{"compound": "tetragonal Cs2NaLaBr4Cl2", "space_group": "I4/mmm, #139", "method": "SevenNet-l3i5+D3(BJ) (machine-learned potential)", "remark": "doubtful: the cell and its end members may not have kept one structure", "ΔE_mix vs. I4/mmm Cs2NaLaCl6 and I4/mmm Cs2NaLaBr6 [meV per atom]": 1.011}